Computed values

L12 TaRh3 (Pm-3m, cubic), Cr replacing Ta, 1-in-8 replacement
functional: PBEsol
electronic density of states near the Fermi level (within about 0.4 eV): 0.677 states/eV per atom
spin polarization near the Fermi level: 5.96 %

monoclinic In4Al2N3P3 (Cm, monoclinic), neutral In vacancy (next to 3 N and 1 P), simulation box of 36 atoms
functional: PBEsol
electronic density of states near the Fermi level (within about 0.4 eV): 0.243 states/eV per atom

monoclinic Hf3Zr3Ti2N8 (Cm, monoclinic), neutral Zr vacancy (site 2 of 3), simulation box of 48 atoms
functional: HSEsol
electronic density of states near the Fermi level (within about 0.4 eV): 0.251 states/eV per atom

YbZn2As2 (P-3m1), neutral As vacancy, 30-atom cell
functional: PBEsol
remark: doubtful
electronic density of states near the Fermi level (within about 0.4 eV): 2.444 states/eV per atom

orthorhombic Ba2Pt5Au5 (Pmmm, orthorhombic), Hg replacing Au (next to 2 Au and 4 Pt), 10% Hg-doped
functional: HSE06
electronic density of states near the Fermi level (within about 0.4 eV): 0.278 states/eV per atom

tetragonal La8SiBi5 (I-4, tetragonal), neutral interstitial O, simulation box of 28 atoms
functional: r2SCAN
electronic density of states near the Fermi level (within about 0.4 eV): 0.775 states/eV per atom

HfNbTi2O8 (Pmm2)
functional: r2SCAN
electronic density of states near the Fermi level (within about 0.4 eV): 0.434 states/eV per atom

cubic RhCo3N (Pm-3m, cubic), neutral Co on the Rh site, simulation box of 40 atoms
functional: r2SCAN
electronic density of states near the Fermi level (within about 0.4 eV): 0.858 states/eV per atom
spin polarization near the Fermi level: -79.67 %
total spin moment per cell: 52.35 μB
largest on-site spin moment: 2.066 μB

tetragonal BaRh2P2 (I4/mmm, tetragonal), Fe replacing Rh, 1-in-10 replacement
functional: r2SCAN
electronic density of states near the Fermi level (within about 0.4 eV): 0.604 states/eV per atom

orthorhombic RbNpCuS3 (Cmcm, orthorhombic)
functional: LDA
electronic density of states near the Fermi level (within about 0.4 eV): 1.086 states/eV per atom
spin polarization near the Fermi level: 99.94 %
largest on-site spin moment: 3.155 μB

hexagonal Pd6AlSn2 (P-62m, hexagonal), Zn replacing Sn, 16.7% Zn-doped
functional: r2SCAN
electronic density of states near the Fermi level (within about 0.4 eV): 0.371 states/eV per atom

Mg2ScZn9 (C2/m), neutral B interstitial, 36-atom cell
functional: r2SCAN
electronic density of states near the Fermi level (within about 0.4 eV): 0.313 states/eV per atom

orthorhombic WNiGe (Pnma, orthorhombic)
functional: r2SCAN-L
electronic density of states near the Fermi level (within about 0.4 eV): 0.467 states/eV per atom

tetragonal Ti5Te4 (I4/m, tetragonal), Co replacing Ti (7-fold site), 1-in-15 replacement
functional: LDA
electronic density of states near the Fermi level (within about 0.4 eV): 0.988 states/eV per atom

trigonal WMoAl10 (P312, trigonal)
functional: r2SCAN
electronic density of states near the Fermi level (within about 0.4 eV): 0.177 states/eV per atom

delta-tungsten mononitride (P-6m2, hexagonal), B replacing N, 1-in-18 replacement
functional: r2SCAN
electronic density of states near the Fermi level (within about 0.4 eV): 0.465 states/eV per atom

SrPd4Ag (F-43m), neutral Sr vacancy, 24-atom cell
functional: HSE06
electronic density of states near the Fermi level (within about 0.4 eV): 0.486 states/eV per atom

hexagonal MoIr3 (P63/mmc, hexagonal), Co replacing Mo, 25% Co-doped
functional: r2SCAN
electronic density of states near the Fermi level (within about 0.4 eV): 0.649 states/eV per atom
spin polarization near the Fermi level: -4.02 %
total spin moment per cell: 3.981 μB
largest on-site spin moment: 2.352 μB

PdAuIn2 (P4/mmm)
functional: r2SCAN+rVV10
remark: doubtful
electronic density of states near the Fermi level (within about 0.4 eV): 0.248 states/eV per atom

trigonal HfCoAl (P31m, trigonal), Zn replacing Co (9-fold site), 1-in-9 replacement
functional: PBEsol
electronic density of states near the Fermi level (within about 0.4 eV): 0.642 states/eV per atom

Sn6Ge5Si (P3m1)
functional: optPBE-vdW
electronic density of states near the Fermi level (within about 0.4 eV): 0.187 states/eV per atom

hexagonal HfZrNb2N4 (P-6m2, hexagonal), neutral Hf on the Zr site, simulation box of 32 atoms
functional: HSE12s
electronic density of states near the Fermi level (within about 0.4 eV): 0.312 states/eV per atom

monoclinic TaZrS4 (P2/m, monoclinic), P replacing S (next to 2 Ta and 1 Zr), 1-in-16 replacement
functional: r2SCAN
remark: doubtful: the average over energy may be far from the value at the Fermi level itself, and can even change the other way
electronic density of states near the Fermi level (within about 0.4 eV): 0.343 states/eV per atom

ZrNi2Si2 (I4/mmm), Ir substituting for Ni, 1 in 10
functional: HSE06
electronic density of states near the Fermi level (within about 0.4 eV): 0.377 states/eV per atom